{"compound": "NaMnSi2O6", "space_group": "C2/c", "method": "r2SCAN+rVV10", "bulk elastic modulus [GPa]": 131}
{"compound": "V2AsCl", "space_group": "R-3m", "method": "r²SCAN", "volumetric mass density [g/cm³]": 4.71, "energy relative to competing phases [meV/atom]": 340, "cohesive energy E_c [eV per atom]": 4.06}
{"compound": "Lu2O2(SO3)", "space_group": "Cc", "method": "r²SCAN", "volume [Å³ per atom]": 12.2}
{"compound": "rhombohedral CaF3Li", "space_group": "R3c", "method": "r2SCAN+rVV10", "heat of formation [eV per atom]": -3.78}